Task: estimate the DFT-r2SCAN result for MnFe3B4 [Pmm2].
Answer: single-crystal elastic constant C44 196 GPa, single-crystal elastic constant C55 185 GPa and single-crystal elastic constant C66 209 GPa